First-principles data

| compound | space group | system | theory | remark | CBM effective mass [m0] |
|---|---|---|---|---|---|
| hexagonal Mg2ZnBN3 | P63/mmc | -1.5% biaxial strain in the (0001) plane | r2SCAN | - | 0.25 |
| anti-Ruddlesden–Popper Ca4Bi2O | - | +4.5% biaxial strain in the (100) plane, other dimensions held | r2SCAN | - | 0.26 |
| orthorhombic ordered Ge0.5Sn0.25Si0.25O2 | Pmmm | -2% uniaxial strain along [001] | r2SCAN | - | 0.28 |
| monoclinic ordered ZnSe0.25Te0.5S0.25 | Cm | -0.8% uniaxial strain along [001] | SG4 | - | 0.12 |
| tetragonal CHN | I4mm | at 2 GPa | MS-PBEl | doubtful | 0.98 |
| triclinic C20H28Se4 | P-1 | - | r2SCAN+D3(BJ) | - | 1.32 |
| trigonal LiAcFeH6 | P3m1 | -0.5% uniaxial strain along [0001] | HSE06 | - | 0.98 |
| triclinic C9H5N | P-1 | -1.5% biaxial strain in the (001) plane | rVV10 | - | 1.24 |
| orthorhombic CS2 | Cmce | at 0.5 GPa | MS1 | doubtful | 1.25 |
| orthorhombic Ga2AlB2As5 | Imm2 | - | PBEsol | - | 0.33 |
| monoclinic C12H16CdN2S8 | C2/m | -1.6% biaxial strain in the (010) plane | r2SCAN+D3(BJ) | doubtful | 1.56 |
| MgCdSeTe | R3m | - | r2SCAN | - | 0.16 |
| orthorhombic InAsO4 | C2221 | - | LDA | - | 0.32 |
| cubic ordered Zr0.75Ti0.25O2 | P-43m | +2.4% biaxial strain in the (001) plane | MN15-L | - | 1.76 |
| matlockite-type BiOBr | - | -1.5% biaxial strain in the (001) plane | mTASK | - | 0.38 |
| orthorhombic C2N2S | Pbca | +1% biaxial strain in the (100) plane | HSE06+D3(BJ) | - | 1.57 |
| rhombohedral Sr2TeCl2 | R-3m | - | rev-vdW-DF2 | - | 0.58 |
| KLiTeBr4Cl2 | C2 | - | vdW-DF-cx | - | 1.08 |
| La2Se2HF | P-6m2 | - | rSCAN | - | 0.43 |
| TlHBr2 | I4/mcm | +4.5% shear strain between [110] and [001] | LDA | - | 0.31 |
| rhombohedral Pb2ScBiO6 | R-3 | - | PBEsol | - | 0.54 |
| monoclinic C2H8N6NiS2 | P21/c | at 2 GPa | r2SCAN+rVV10 | doubtful: the result may have an error that comes from the set-up or the analysis | 3.01 |
| tetragonal PbBiSe2F | P4/nmm | - | WC | - | 0.19 |
| orthorhombic TeO2 | Ima2 | - | LAK | - | 0.58 |